HSE06 hybrid DFT run on Sn2OF5 [C2/m] finished: calculated band gap = 3.32 eV
HSE06 hybrid DFT run on PaYCs₂S₄ [P2/m] finished: calculated band gap = 0.00 eV